Computed values

SevenNet-l3i5 (machine-learned potential) gives TiWPtAl [P4mm, #99] an atomic volume of 15.4 A^3/atom.
r2SCAN+rVV10 gives NbSbBr [P3m1, #156] (biaxially strained by +1% in the (0001) plane) a D(E) averaged from about 0.2 eV below to about 0.2 eV above EF of 0.718 states/eV per atom and a ⟨vF⟩ of 3.489 10⁵ m/s.